Compound; Space group; Theory; Energy of formation [eV per atom]
MgAgF4; I4/mcm; HSE06; -2.19